Calculated properties

TiAu₃NaS₄ (No. 215) was studied in PBEsol+DMFT, where its largest screened d-shell local moment in the paramagnetic phase equals 0.000 Bohr magnetons and its largest unscreened (instantaneous) d-shell local moment equals 1.527 Bohr magnetons. Ti₄S₃O₃ (No. 5) was studied in PBEsol+DMFT, where its largest screened d-shell local moment in the paramagnetic phase equals 0.301 Bohr magnetons, its largest unscreened (instantaneous) d-shell local moment equals 1.448 Bohr magnetons and its quasiparticle mass renormalisation equals 1.420.